CH₃CC on the Co/Si-terminated (100) surface of CoSi / optB88-vdW//rev-vdW-DF2 (remark: the same calculation in rev-vdW-DF2 missed its lab check) / formation energy (against CH4(g) and H2(g)): 3.48 eV
cyclo[BBB] adsorbed on Ru(10-15) / r²SCAN+rVV10//rev-vdW-DF2 (remark: the same calculation in rev-vdW-DF2 missed its lab check) / formation energy (against BH3(g) and H2(g)): -4.64 eV
CH₃N(CH)CH₃ adsorbate on Cu(111) / r²SCAN+rVV10//rev-vdW-DF2 (remark: the same calculation in rev-vdW-DF2 missed its lab check) / formation energy (against CH4(g), NH3(g) and H2(g)): 3.72 eV
N_O in amorphous In-Zn oxide (In:Zn = 1:3), O site, original bond lengths 2.02 Å (Zn) and 2.11, 2.11, 2.45 Å (In), Fermi energy at the CBM, relative to ½N₂ and ½O₂ / HISS (remark: a learned potential made the glass; not checked against measurements, and a related check on crystals missed; one site in one model) / formation energy (charge +1): 5.99 eV / formation energy (charge -1): 4.07 eV
CCCC adsorbed on Si-terminated NbSi2(10-12) / rev-vdW-DF2 (remark: this method missed its lab check) / formation energy (against CH4(g) and H2(g)): 5.52 eV
H_i in a-In-Ga-Zn-O (In:Ga:Zn = 5:1:3), mean over 8 sites with 2 In around the site, Fermi level at the conduction band minimum, against ½H2 / hybrid DFT (HSE06) (remark: a learned potential made the glass; not checked against measurements) / formation energy (charge -1, counting only the hydride at -1): 1.46 eV
interstitial fluorine in amorphous InGaZnO₄ quenched at 3 K/ps, fluoride site at q = -1, F–Ga bond lengths 2.00 and 2.05 Å, Fermi level at the CBM, referenced to ½F₂ / HSE06 (relaxed in HSE06) (remark: a learned potential made the glass; not checked against measurements; one site in one model) / formation energy (charge -1): -2.88 eV
CH₃CH₂CH₂CH₂ on the Al/Rh-terminated (110) surface of RhAl / r²SCAN+rVV10//rev-vdW-DF2 (remark: the same calculation in rev-vdW-DF2 missed its lab check) / formation energy (against CH4(g) and H2(g)): 2.48 eV
interstitial H in the near-interface region of the Al₂O₃/GaN(0001) system, 3.5 Å into the GaN from interface 2, the N face, (000-1), of GaN against Al2O3, bonded to 1 N at charge +1, bonded to 3 Ga at charge -1, Fermi level at the VBM of GaN, against H2 molecules / HISS (remark: one site in one model; its depth differs with its charge; not checked against measurements) / formation energy (charge +1): -1.84 eV / formation energy (charge -1): 5.16 eV
MoCl adsorbate on Mo(321) / RPBE//rev-vdW-DF2 (remark: the same calculation in rev-vdW-DF2 missed its lab check; some starts fell apart, so it may be short-lived) / formation energy (against Mo(s), HCl(g) and H2(g)): -1.44 eV
Ir(acac)2 adsorbed on Al/Ir-terminated IrAl(110), acac: acetylacetonate / optB88-vdW//rev-vdW-DF2 (remark: the same calculation in rev-vdW-DF2 missed its lab check) / formation energy (against Ir(s), CH4(g), H2O(g) and H2(g)): 9.29 eV
CH3CCHC(CH2)O adsorbed on Al/Co-terminated CoAl(110) / r²SCAN+rVV10//rev-vdW-DF2 (remark: the same calculation in rev-vdW-DF2 missed its lab check; the slab's lower magnetic state isn't used) / formation energy (against CH4(g), H2O(g) and H2(g)): 4.73 eV